Calculated properties

We ran MS-B86bl on MgIr2Ga [Fm-3m] and found that its DOS near E_F (about ±0.2 eV) is 0.289 states/eV per atom and its ⟨v_F⟩ is 8.909 10⁵ m/s.